Calculations on HgZn7Se4S4 (Pm) ((001) biaxial strain, ε∥ = +2%, ε⊥ = 0) with DFT (PBEsol) yield a hole mass (harmonic mean over directions) of 0.306 m_e.